Simulation summary

Crystal	Symmetry	Case	Theory	Shortest Bi–Zn separation, defect charge +3 [angstrom]	off-centre displacement of the Bi atom at charge +3 [angstrom]	Shortest Bi–Zn separation, defect charge +2 [angstrom]	off-centre displacement of the Bi atom at charge +2 [angstrom]	Shortest Bi–Zn separation, defect charge +1 [angstrom]	off-centre displacement of the Bi atom at charge +1 [angstrom]
zinc-blende ZnS	F-43m	Bi on S's site	DD-RSH-CAM	2.69	1.06	2.86	0.02	2.62	0.04